Simulation summary

InGaZnO₄ (#10), Sn substitutional on In adjacent to a Zn vacancy (SnIn–VZn), Ga and Zn ordered in rows, charge 0, spin 1/2, on the In site with 6 O at a mean 2.19 Å, about C1 symmetry, nucleus: Ga with 4 O at 1.82 to 1.89 Å, 2.41 Å from the atom with the most spin by HSE06 (remark: this charge is never the stable one; the isotropic part lacks core polarization) → ⁶⁹Ga A-tensor eigenvalue of least magnitude -51.9 MHz, ⁶⁹Ga A-tensor eigenvalue of intermediate magnitude -54.3 MHz, principal value of A(⁶⁹Ga) with the greatest magnitude -55.7 MHz
amorphous SiO2 with 4.1 OH per nm², isopropoxodimethylaluminium adsorbed on a full inhibitor layer of acetic acid (bound by AcOH + OH* → C2H3O2* + H2O; 3.4 per nm²), 1.45 nm² cell, gas at 10 Pa by transition-state theory on r2SCAN+rVV10 (remark: not checked against measurements; one patch of a glass that a learned potential made; the slab has a lower form; with estimated vibrations) → log10 θ_mol,eq (fractional, non-reactive) at 250 °C -3.0